Simulation summary

At the r2SCAN+rVV10 level, polar orthorhombic (Pca21) HfO2 with S on 1.56% of the anion sites (stress-free, Hf32O63S cell) (remark: not checked against measurements) shows an orientationally averaged ε_∞ of 4.83.

At the DFT-r2SCAN level, Ge-for-Ta substitution in amorphous Cu50Ta50 (unweighted average over sites) (remark: not checked against measurements; a learned potential made the glass; only 1 site gave a value; sites were chosen for an easy hop of the host's atom) shows a dopant–vacancy pair binding energy, adjacent Ta vacancy, positive if attractive of -0.16 eV and an activation barrier for a jump into an adjacent vacant Ta site of 0.36 eV.

At the HSE06 on r2SCAN+rVV10 geometries level, antipolar orthorhombic (Pbca) ZrO2 with Gd on 12.5% of the cation sites and compensating vacancies on 3.12% of the O sites (clamped to the polar phase's (001) plane at -2% biaxial strain, in its own lowest orientation, one quasi-random Zr28Gd4O62 cell) (remark: not checked against measurements) shows a ΔE relative to the m-phase film of -4.1 meV per formula unit.

At the DFT-HSE06 level, Li on Zn's site next to Mg on Zn's site in InGaZnO4 (P2/m) (Ga and Zn ordered in rows, charge 0, spin 1/2, about C1 symmetry, nucleus: Ga with 5 O at 1.87 to 2.11 Å, 1.91 Å from the atom with the most spin) (remark: the sign means little, as η is near 1) shows a C_Q(⁶⁹Ga) of -13.0 MHz and an EFG asymmetry (V_xx − V_yy)/V_zz of 0.98.

At the PBEsol on HSE06 geometries level, a vacant N site neighboring Si on the B site in h-boron nitride (at the measured lattice, charge -1, spin 1/2, about C2 symmetry, nucleus: N with 2 B at 1.42 to 1.43 Å and 1 Si at 1.86 Å, 1.86 Å from the atom with the most spin, mean of 2 alike) shows an isotropic hyperfine parameter A_iso of ¹⁴N of 8.45 MHz, a nitrogen-14 anisotropic hyperfine parameter (A∥ − a)/2 of 1.11 MHz, a quadrupolar coupling constant C_Q for nitrogen-14 of -0.59 MHz and a N↑ − N↓ in the atom's Voronoi cell of 0.026 electrons.

According to DD-r2SCAN, substitutional O neighboring substitutional Be in diamond (carbon) (ground-state structure at each charge state q) has a defect relaxation volume in charge state -2 at E_F = E_VBM of 6.2 Å3, a relaxation volume in charge state -2 with the Fermi level at the conduction band minimum of 4.5 Å3, a biaxial strain coefficient of the defect formation energy ((001) plane, tensile positive), lowest value over all orientations, charge state -2, Fermi energy at the valence-band edge of -367 meV/%, an upper bound over defect orientations of the formation energy change per unit tensile biaxial strain in the (001) plane, charge -2, Fermi level at VBM of -240 meV/%, a strain derivative of the defect formation energy for uniaxial stress along [110] (tensile strain positive), charge state -2, E_F at the VBM, minimum over defect orientations of -303 meV/% and a maximum strain derivative of the defect formation energy over orientations, uniaxial tension along [110], charge state -2, Fermi level at the VBM of -53 meV/%.

According to optB86b-vdW on r2SCAN geometries, Sn migration by the vacancy mechanism in Ti2CN (I41/amd) (an ordered alloy, on Ti's site, paired with a vacancy of Ti) (remark: not checked against measurements; activation energies built on it missed their lab check) has an activation energy for migration in three dimensions of 4.34 eV and a maximum saddle-point energy of the dopant-moving jumps, with the lowest dopant–vacancy pair as zero of 2.27 eV.

According to ωB97M-V//ωB97X-D3(BJ), the gas-phase dissociative ionization e⁻ + Ti(GeH3)(NMe2)3 → Ti(GeH3)(NMe2)2⁺ + NMe2 + 2 e⁻ (remark: not checked against measurements; a ground state's spin is unsure) has a thermodynamic energy threshold E_thr at 0 K of 9.92 eV.

According to DFT-HSE06, vanadium on the Zr site in baddeleyite (zirconium(IV) oxide) (charge -2, spin 3/2, about C1 symmetry, nucleus: O with 2 Zr at 1.97 to 2.09 Å and 1 V at 2.05 Å, 2.05 Å from the atom with the most spin) has an isotropic part of the ¹⁷O hyperfine tensor of 3.13 MHz, an A_dip(¹⁷O) (A∥ = A_iso + 2A_dip) of -0.67 MHz, a C_Q(¹⁷O) of 0.34 MHz, an EFG asymmetry (V_xx − V_yy)/V_zz of 0.69, a N↑ − N↓ in the atom's Voronoi cell of 0.038 electrons and a net s-electron spin within the atom's projector augmented-wave sphere of -0.001 electrons.

At the DFT-HSE06 level, W on Ga's site with added H near the interface of amorphous SiO2 on amorphous InGaZnO4 (0.3 Å into the amorphous InGaZnO4 from interface 1) (remark: one site in one model; the passivant doesn't stay bonded at the defect; its depth differs with its charge; this method missed its lab check) shows an isotropic HFCC (183W) of the atom with the largest spin population, charge state +3 of -87.4 MHz.

At the DFT-PBEsol level, Ti substituting for Cu at the Σ5 (210)[001] symmetric tilt grain boundary in fcc Cu (one Ti atom per 0.14 nm² of boundary, pulled along its normal at 0 K with the lateral lattice held, 30-site bicrystal 3.6 Å across at its narrowest with boundaries 12 Å apart, strain counted from the clean bicrystal's length, tension positive) shows a normal stress at 18% strain of 18.8 GPa, a normal stress at 18.75% strain of 18.9 GPa and a normal stress at 19.5% strain of 18.7 GPa.

At the ωB97M-V/SMD//B3LYP-D4 level, the aqueous cleavage of the Si-Si bond of SiH(OH)-Si on an edge of a ten-atom cage cut from silicon and capped with H, as on a (100) face (a cluster model of silicon) by acid hydrolysis with H3O⁺ (3 further explicit waters, etchant at 1 mol/L, an alternative to the lowest path found, direct path with no adduct) (remark: this method missed its lab check; probably too high, as the hydronium must stay beside the bond) shows a Gibbs free energy barrier at 25 °C (largest rise from the reactants or any preceding minimum) of 143.1 kJ mol⁻¹.

According to DD-r2SCAN, Nb on the Hf site neighboring In on the Hf site in monoclinic hafnium(IV) oxide (P2_1/c, No. 14) (ground-state structure at each charge state q) (remark: the supercell may bias an open shell's anisotropy; not checked against measurements) has a P_min (q = -1, E_F at VBM), lowest principal value of the elastic dipole tensor P_ij (P > 0 for expansion) of 0.2 eV, an elastic dipole P_mid (intermediate eigenvalue, positive for outward expansion of the crystal), charge -1, E_F = VBM of 2.9 eV and a largest principal elastic dipole component, q = -1, Fermi level referenced to and set at the VBM (positive sign for lattice dilation) of 5.6 eV.

At the RPBE ΔSCF on r2SCAN+rVV10 geometries level, a C atom (bonded to O and 2 Co; one of 2 alike) of gaseous dicobalt octacarbonyl (Co2(CO)8) (isolated molecular species) shows a C 1s binding energy (referenced to the vacuum level, calibrated to one measured line) of 293.03 eV and a shift in C 1s core ionisation energy relative to carbon attached to 4 H in CH4 gas of 2.19 eV.

At the DFT-r2SCAN level, Ir_i migration in AlNTi2 (P6_3/mmc, No. 194) shows a m_Ir at the TS of 0 Bohr magnetons, a relaxation volume ΔV_rel at the transition state of 13.5 Å3, a shortest Ir-Al interatomic distance at the saddle point of 2.27 angstrom and a shortest Ir-Ti interatomic distance at the saddle point of 2.52 angstrom.

At the rev-vdW-DF2 level, SiHCl2 on Si-terminated tetragonal MoSi2(112) with 5.6 preadsorbed I atoms per nm² (A = 1.24 nm²) (remark: this method missed its lab check on clean surfaces; the surface itself rearranges; the layer rearranges into a higher form than its reference, and a lower one may exist; the search may have missed a lower arrangement of the layer) shows a formation energy (gas-phase references: HCl, SiH4, H2) of -1.55 eV.

According to r2SCAN+rVV10, acetylacetone (enol) adsorbed on α-cristobalite SiO2(101) with 4.9 Si-H per nm² (molecular adsorption, coverage 0.61 nm⁻²) (remark: not checked against measurements; at best metastable, as a reacted form is lower in r2SCAN+rVV10) has an adsorption energy, defined as E(adsorbate/surface) − E(surface) − E(free adsorbate) of -0.43 eV.

At the DFT-r2SCAN level, interstitial H in CaF2 (Fm-3m) (net spin 1 μB at charge 0 and 0 μB at charge -1) (remark: one charge is never the lowest (negative U); such barriers missed their lab check, and real ones can be far lower) shows a classical barrier for electron capture at charge state 0 (configuration-coordinate diagram) of 0.24 eV, a Marcus activation energy for electron capture by the defect in charge state 0 of 0.21 eV, a classical hole capture barrier at charge -1 from the configuration coordinate diagram of 0.88 eV and a hole capture barrier from Marcus theory (initial charge state -1) of 0.83 eV.

According to DD-r2SCAN, Ag on the Zn site in sphalerite (zinc monosulfide) (ground-state structure at each charge state q) (remark: not checked against measurements) has a V_rel (q = 0) of 6.4 Å3, a minimum dE_f/dε over defect orientations for biaxial tensile strain in the (001) plane, charge state 0 of -82 meV/%, a biaxial strain coefficient of the defect formation energy ((001) plane, tensile positive), highest value over all orientations, charge state 0 of 3 meV/%, a strain derivative of the defect formation energy for uniaxial stress along [110] (tensile strain positive), charge state 0, minimum over defect orientations of -42 meV/% and a strain derivative of the defect formation energy for uniaxial stress along [110] (tensile strain positive), charge state 0, maximum over defect orientations of 1 meV/%.

According to ωB97M-V/SMD//B3LYP-D4 with 12 explicit outer waters, the aqueous equilibrium [Y(H2O)8]³⁺ + C10H12N2O8⁴⁻ ⇌ [Y(C10H12N2O8)(H2O)2]⁻ + 6 H2O (ligand, in any protonation state: ethylenediaminetetraacetate) (remark: this method missed its lab check; the method's mean absolute error on like measurements is 2.5 log units) has a log K for binding at 25 °C of 35.0 and a standard-state reaction Gibbs free energy (25 °C) of -199.9 kJ mol⁻¹.

At the r2SCAN+rVV10 level, the etch step F2(g) → F (on a further Ge and a further Ge) + F (on the site's neighbour Ge), with the surface's Ge-Ge parted (the first reaction of F2 near the Ge-Ge back bond of (*Ge)2(*GeF)GeF) on Ge(100)-2×1 with the dangling bond of every dimer atom saturated by one F (in-plane cell area of 1.28 nm²) shows a TS bond distance of the F–F bond cleaved in the reaction of 1.44 angstrom.

At the DFT-PBEsol level, the band of the antisymmetric deformation of CH3 bonded to three Ru (2 modes per cell) at the reacting site after the step OMe* → O* + CH3* (earlier: OMe is adsorbed alone) on Ru(0001) (clean) (simulation cell of 1.0 nm²) (remark: not checked against measurements; the product may have lower forms) shows an out-of-plane IR intensity per cell of 0.0 km/mol.

According to r2SCAN+rVV10, an O-vacancy defect near the La-doped HfO2/SiO2/Si(001) interfaces (1.8 Å into the amorphous HfO2 from interface 2, the first interface of SiO2 with HfO2, total charge 0, reaction: among the atoms of the O vacancy + H2, a step that breaks La-H, Hf-H and Hf-H and forms La-H, Hf-H and Hf-H) (remark: one path at one site in one model; not checked against measurements) has an E_IS − E(site⁰) − E(H2, gas) of -1.55 eV and an energy of the reaction-path end point relative to the neutral site and H2 at infinite separation of -1.55 eV.

At the ωB97X-D3(BJ) level, the gas-phase abstraction Al(CH3CH(CH3)O)(CH3)2 + Cl → Al(CH3CH(CH3)O)(CH2)(CH3) + HCl shows a reaction entropy ΔS_r (298 K, 1 bar) of 18.5 J/(mol K) and a ΔZPE of reaction of -15.2 kJ mol⁻¹.

At the transition-state theory with Eckart tunneling on CCSD(T)//ωB97X-D3(BJ) level, the gas-phase ligand exchange Al(CH3)2Cl + SiH2I2 → Al(CH3)2I + SiH2ClI (remark: not checked against measurements; its basis overbinds saddles with such heavy atoms, so the barrier is probably too low) shows a log10 of the high-pressure-limit rate constant (cm³ molecule⁻¹ s⁻¹) at 100 °C of -22.3, a log10 of the high-pressure-limit rate constant (cm³ molecule⁻¹ s⁻¹) at 200 °C of -20.8, a log10 of the high-pressure-limit rate constant (cm³ molecule⁻¹ s⁻¹) at 300 °C of -19.8 and a log10 of the high-pressure-limit rate constant (cm³ molecule⁻¹ s⁻¹) at 400 °C of -19.1.

At the DFT-HSE06 level, Ir on Sn's site in rutile SnO2 (P42/mnm) (charge +2, spin 1/2, about D2h symmetry, nucleus: Sn with 6 O at 2.05 to 2.12 Å, 3.22 Å from the atom with the most spin, mean of 2 alike) shows a N↑ − N↓ in the atom's Voronoi cell of -0.002 electrons, a net s-electron spin within the atom's projector augmented-wave sphere of -0.002 electrons, a l = 1 component of the spin population in the atom's PAW sphere of -0.002 electrons and a d-orbital spin population in the atom's PAW sphere of -0.001 electrons.

According to RPBE//rev-vdW-DF2, AlH(CH3)(ads) → Al(CH3)(ads) + H(ads) on Al/Cu-terminated θ-CuAl2(101) (remark: this method puts whole depositions too far uphill) has an energy of reaction with all species adsorbed separately of -0.21 eV.

According to DFT-PBEsol, Hf0.5Zr0.5O2 (polar orthorhombic, Pca2_1) co-doped with La on 6.25% and Y on 6.25% of cation sites, with charge-compensating vacancies on 3.12% of the O sublattice (at zero stress, single quasirandom Hf14Zr14La2Y2O62 supercell without domain walls, tensor axes: 1 long axis, 3 along P (P = 0 in fluorite)) (remark: not checked against measurements) has an elastic stiffness coefficient c44 (Voigt notation) of 70 GPa, an elastic stiffness coefficient c55 (Voigt notation) of 62 GPa and an elastic stiffness coefficient c66 (Voigt notation) of 91 GPa.

According to B3LYP-D4/C-PCM, TS4 for the aqueous cleavage of the Si-O bond in the SiF3-OSi(OH)3 cluster model of SiO2 by F⁻ (2 further explicit waters, etchant at 1 mol/L, associative path; at this point: Si-O breaks) has a d(Si–O) for the bond to the leaving group of 2.431 angstrom and an imaginary frequency (absolute value) of 54 1/cm.

At the r2SCAN+rVV10 level, the band of the Ga-N stretch of NH2 bonded to Ga and Hf (mixed with the Ga-N stretch of NH bonded to Ga and Hf; Hf-N stretch of NH bonded to Ga and Hf; one mode per cell) at the reacting site after the step N-H* + HfCl4 → N-HfCl3* + HCl on GaN(10-10), with one NH2 on each top Ga and one H on each top N (1.0 nm² cell) (remark: the product may have lower forms) shows an avg. bond length (stretching bonds) of 1.971 angstrom, a Cartesian force constant of the bonded pair projected onto the bond axis of 7.7 eV/Å² and a weight of the assigned motion in the band of 37 %.

At the DFT-PBEsol level, the band of the Mo-Cl stretch of Cl bonded to Mo (one mode per cell) at the reacting site after the step MoO2Cl2 → MoO2Cl* + Cl* on Pt(111) (clean) (simulation cell of 1.1 nm²) (remark: the product may have lower forms) shows an avg. bond length (stretching bonds) of 2.245 angstrom.

According to HSE06 ΔSCF on r2SCAN geometries, a Zn atom (neighbours O at 1.97, 1.98 and 2.12 Å; H at 1.63 Å; nearest metal Zn at 2.93 Å; 1.63 Å from the defect) at interstitial H (charge -1; as H on metal; nearest metals Zn at 1.6 Å, Zn at 1.7 Å, Zn at 2.8 Å, Zn at 3.1 Å and Zn at 3.2 Å) in amorphous In-Zn oxide (In:Zn = 1:3) (remark: not checked against measurements; a learned potential made the glass; usually not the lowest form at this charge; includes a lasting rearrangement of the glass; without the cell's charged background, about 0.2 eV higher per unit of positive charge) has a Zn 2p chemical shift in binding energy, referenced to the average of all Zn sites in the defect-free film of 0.39 eV.